hexagonal LaIrAs [P6_3/mmc] was studied in r2SCAN meta-GGA, where its absolute value of eQV_zz/h at the arsenic nucleus equals 26.7 MHz and its max. NQR freq. (As) equals 13.3 MHz.